Simulation summary

| Compound | Space group | Functional | Theoretical absorption edge offset above Eg [eV] | Optical absorption edge at 10 μm⁻¹ (direct transitions only) [eV] | 589 nm absorption coefficient due to k-conserving transitions [per μm] | Ideal PCE at 0.5 μm absorber thickness (direct transitions only) [%] |
|---|---|---|---|---|---|---|
| C8H6Cu2I2N2 | P21/c | r²SCAN+rVV10 shifted to the HSE06 gap | 0.08 | 2.13 | 8.4 | 24.6 |
| Rb4AgCu3F12 | I4/mmm, #139 | r²SCAN shifted to the HSE06 gap | 0.06 | 0.59 | 13 | 12.7 |
| Rb4Cu2SbP | Amm2, #38 | r²SCAN+rVV10 shifted to the HSE06 gap | 0.56 | 2.54 | 0.58 | 17.0 |
| Li2PuSbSe4 | P2/m, #10 | r²SCAN shifted to the HSE06 gap | 0.49 | 2.74 | 1.5 | 18.4 |